First-principles data

## gaseous FeI2(CO)3⁺, doublet, rearranged, cation of: tricarbonyldiiodoiron
ωB97X-D3(BJ) results
remark: a ground state's spin is unsure; lacks the spin-orbit correction
shortest Fe-I distance: 2.514 Å
shortest Fe-C distance: 1.869 Å